Computed values

We ran DFT (LDA) on Be-doped layered hexagonal ZnO (8.33% of cation sites, layers held flat) (in-plane lattice fixed to that of wurtzite (0001) at -3% biaxial strain, one Zn44Be4O48 special quasirandom structure) (remark: not checked against measurements) and found that its film energy relative to the wurtzite-type film is 358.3 meV per formula unit.
When Zn/Zr co-substituted AlN in the layered hexagonal phase, kept flat, with cation-site fractions of 8.33% and 8.33%, respectively (in-plane lattice fixed to that of wurtzite (0001) at 0% biaxial strain, one Al40Zn4Zr4N48 special quasirandom structure) is calculated with DFT (LDA) (remark: not checked against measurements), the film energy relative to the wurtzite-type film is 328.2 meV per formula unit.